Task: estimate the DFT (LDA) result for Co5Ge3 (10-11) (No. 193) (3.7 Å thick film).
Answer: net spin moment 0.7 μB/atom

Q: What does PBEsol+SOC give for Ga2Ti2Y (100) (No. 139) (4.0 Å thick film)?
A: The density of electronic states g(E) within roughly 0.2 eV on either side of the Fermi level is 1.128 states/eV per atom, the largest single-site spin moment (m_max) is 0.848 μ_B and the maximum absolute local orbital moment is 0.013 μ_B.

Q: What does DFT (PBEsol) give for a neutral Sb-site vacancy (VSb) in Ga2Ni5Sb (No. 139) (supercell size: 32 atoms, reference: pure elements)?
A: The ΔE_f is 2.8 eV.

Q: What does r²SCAN+SOC give for Sn9Cu11CdAu3La6 (No. 21)?
A: The density of electronic states g(E) within roughly 0.4 eV on either side of the Fermi level is 0.412 states/eV per atom.